Simulation summary

According to DFT (r2SCAN), O_C in Zr₃AlC₂ MAX phase [No. 194] (1 in 12) has a N(E) within ~0.4 eV of E_F of 0.280 states/eV per atom.
At the DFT (PBEsol) level, Re_Mn (next to 2 Co, 4 Fe and 6 Mn) in Mn₂FeCo [No. 25] (1 in 16) shows a N(E) within ~0.4 eV of E_F of 1.194 states/eV per atom.
At the HSE03 level, Zr₃Ta₂WC₆ [No. 1] shows a N(E) within ~0.4 eV of E_F of 0.264 states/eV per atom.
At the hybrid DFT (HSE06) level, neutral V_Mg (site 2 of 5) in Mg₁₂AuIn₃ [No. 123] (32-atom cell) (remark: doubtful) shows a N(E) within ~0.4 eV of E_F of 0.383 states/eV per atom.
According to OFR2, delta′-niobium(III) nitride [No. 194] has a N(E) within ~0.4 eV of E_F of 0.210 states/eV per atom.
According to DFT (PBEsol), Re_Al (site 2 of 2) in D022 vanadium trialuminide [No. 139] (1 in 27) has a N(E) within ~0.4 eV of E_F of 0.480 states/eV per atom.
According to DFT (r2SCAN), Ti₂Ru₃Ir₃Al₄ [No. 44] has a N(E) within ~0.4 eV of E_F of 0.248 states/eV per atom.
According to DFT (r2SCAN), Mg2Ni4C [I41/amd] has a N(E) within ~0.4 eV of E_F of 0.501 states/eV per atom.
According to hybrid DFT (HSE06), a neutral S-on-Al antisite in Zr3AlS [Cmcm] (30-atom cell) has a N(E) within ~0.4 eV of E_F of 0.440 states/eV per atom.
According to DFT (r2SCAN), anti-Th3P4-type Yb₄As₃ has a N(E) within ~0.4 eV of E_F of 0.608 states/eV per atom.
According to BEEF-vdW, Mg_Rh in elemental rhodium (1 in 27) has a N(E) within ~0.4 eV of E_F of 1.540 states/eV per atom.
According to rev-vdW-DF2, a neutral Ag-on-Ir antisite in La2IrAgZn [P-1] (30-atom cell) has a N(E) within ~0.4 eV of E_F of 0.718 states/eV per atom.
At the DFT (PBEsol) level, neutral Co_Nb (site 2 of 2) in TiTaNb₂Co₁₂ [No. 160] (48-atom cell) shows a N(E) within ~0.4 eV of E_F of 1.238 states/eV per atom, a near-E_F spin polarization of -2.95 %, a net spin magnetic moment per cell of 6.863 μB and a max. atomic spin moment m_s of 1.776 μB.
According to r²SCAN+rVV10, Ni_Zn in Y₄Au₃Zn [No. 123] (1 in 4) has a N(E) within ~0.4 eV of E_F of 0.581 states/eV per atom.
According to DFT (r2SCAN), Nb_Co in VCo₃ [No. 221] (4.17% Nb) has a N(E) within ~0.4 eV of E_F of 0.879 states/eV per atom.
According to hybrid DFT (HSE06), neutral V_Al (5-fold site) in LaAl₄ [No. 139] (25-atom cell) has a N(E) within ~0.4 eV of E_F of 0.372 states/eV per atom.